Calculated properties

According to r²SCAN, neutral Cu_Al in CrCuAl [P4/nmm, No. 129] (supercell size: 24 atoms, reference: pure elements) (remark: doubtful: the cells may be in different spin or electronic states, so their differences needn't come from the stated change) has a defect formation energy of -0.2 eV.
According to r²SCAN, neutral Pt_Cu in HfPt6Cu [P4/mmm, No. 123] (supercell size: 32 atoms, reference: pure elements) has a defect formation energy of 0.6 eV.